harmonic transition-state theory on optB88-vdW//rev-vdW-DF2 gives CH3C(CH)CC(CH2)CH3* → CH3C(CH)CC(CH)CH3* + H* on Ru(10-11) (remark: the same calculation in rev-vdW-DF2 missed its lab check on barriers) a 200 °C forward rate constant, log10(k/s⁻¹) of 9.7, a 300 °C forward rate constant, log10(k/s⁻¹) of 10.4, a 400 °C forward rate constant, log10(k/s⁻¹) of 10.9 and a log10(k_rev/s⁻¹) at 300 °C, per site at unit coverages of 6.2.
harmonic transition-state theory on r²SCAN+rVV10//rev-vdW-DF2 predicts that the reaction Mo(N(CH3)2)* → Mo(CH3NCH2)* + H* on Mo(321) (remark: the same calculation in rev-vdW-DF2 missed its lab check on barriers) has a 200 °C forward rate constant, log10(k/s⁻¹) of 8.7, a 300 °C forward rate constant, log10(k/s⁻¹) of 9.3, a 400 °C forward rate constant, log10(k/s⁻¹) of 9.8 and a log10(k_rev/s⁻¹) at 300 °C, per site at unit coverages of 1.0.
harmonic transition-state theory on rev-vdW-DF2 gives the reaction C6H6* → cyclo[CCHCHCHCHCH]* + H* on Ru/Si-terminated CsCl-type RuSi(110) (remark: this method missed its lab check on barriers; the barrier may be too low, as DFT didn't follow the whole path) a 200 °C forward rate constant, log10(k/s⁻¹) of 3.2, a 300 °C forward rate constant, log10(k/s⁻¹) of 5.1, a 400 °C forward rate constant, log10(k/s⁻¹) of 6.4, a log10(k_rev/s⁻¹) at 300 °C, per site at unit coverages of 6.7 and a log10 of the reaction probability per incident gas molecule at 300 °C of -5.5.
harmonic transition-state theory on rev-vdW-DF2 predicts that P(CH3)2(a) → PCH3(a) + CH3(a), θ-CuAl2(001), Al termination (remark: this method missed its lab check on barriers) has a 200 °C forward rate constant, log10(k/s⁻¹) of -0.7, a 300 °C forward rate constant, log10(k/s⁻¹) of 1.8, a 400 °C forward rate constant, log10(k/s⁻¹) of 3.5 and a log10(k_rev/s⁻¹) at 300 °C, per site at unit coverages of -3.2.
harmonic transition-state theory on r²SCAN+rVV10//rev-vdW-DF2 predicts that the surface step IrH* + H* → Ir* + H2* on the Ir(111) surface (remark: the same calculation in rev-vdW-DF2 missed its lab check on barriers; probably too high; no saddle, and the path may rise further) has a common logarithm of the rate constant of the forward reaction in s⁻¹ per site, at 200 °C and unit coverages of 2.4, a common logarithm of the rate constant of the forward reaction in s⁻¹ per site, at 300 °C and unit coverages of 4.8, a common logarithm of the rate constant of the forward reaction in s⁻¹ per site, at 400 °C and unit coverages of 6.4 and a log10(k_rev/s⁻¹) at 300 °C, per site at unit coverages of 12.5.
harmonic transition-state theory on optB88-vdW//rev-vdW-DF2 predicts that the elementary step CH3CHCH* → CH2CHCH* + H* at the Al/Rh-terminated (110) surface of RhAl (remark: the same calculation in rev-vdW-DF2 missed its lab check on barriers) has a 200 °C forward rate constant, log10(k/s⁻¹) of 2.4, a 300 °C forward rate constant, log10(k/s⁻¹) of 4.2, a 400 °C forward rate constant, log10(k/s⁻¹) of 5.4 and a log10(k_rev/s⁻¹) at 300 °C, per site at unit coverages of 6.0.
harmonic transition-state theory on r²SCAN+rVV10//rev-vdW-DF2 gives CH3CH(CH3)CH3(ads) → CH3CH(CH2)CH3(ads) + H(ads) on Al-terminated RuAl(100) (remark: the same calculation in rev-vdW-DF2 missed its lab check on barriers) a 200 °C forward rate constant, log10(k/s⁻¹) of -2.6, a 300 °C forward rate constant, log10(k/s⁻¹) of -0.1, a 400 °C forward rate constant, log10(k/s⁻¹) of 1.6, a log10(k_rev/s⁻¹) at 300 °C, per site at unit coverages of 2.6 and a log10 of the reaction probability per incident gas molecule at 300 °C of -12.1.
harmonic transition-state theory on r²SCAN+rVV10//rev-vdW-DF2 gives RhCl(PF3)2* → RhCl(PF3)* + PF3* on CH3-precovered Rh(111) (6.4 CH3/nm²) (lateral cell area: 1.57 nm²) (remark: the same calculation in rev-vdW-DF2 missed its lab check on clean surfaces' barriers; the barrier may be too high, as the path starts above the reactants' lowest state; the slab's lower magnetic state isn't used; may be too fast, as any rise to the separated fragments isn't counted) a 200 °C forward rate constant, log10(k/s⁻¹) of 4.6, a 300 °C forward rate constant, log10(k/s⁻¹) of 6.0, a 400 °C forward rate constant, log10(k/s⁻¹) of 7.0 and a log10(reaction probability per collision from the gas) at 300 °C, site blocking by the layer ignored of 0.0.